First-principles data

formula; case; functional; remark; energy gained by binding 2 separate interstitial F atoms from 5.1 Å into a-InGaZnO4 (positive if bound), E_F at the top of the a-InGaZnO4 valence band [eV]; binding energy of 2 F atoms relative to separate interstitials 5.1 Å into amorphous InGaZnO4 (positive if bound), Fermi level in the middle of the amorphous InGaZnO4 band gap [eV]; binding energy, positive = bound, referenced to 2 separate F interstitial atoms 5.1 Å into the amorphous InGaZnO4, at E_F = E_C(a-InGaZnO4) [eV]
O vacancy decorated with 2 F atoms near the amorphous SiO2/amorphous InGaZnO4 interface; 6.3 Å into the amorphous InGaZnO4 from interface 2; HSE; "one site in one model; an unsure charge correction; a lower structure may be missing; its depth differs with its charge; not checked against measurements"; 2.11; 2.11; 2.11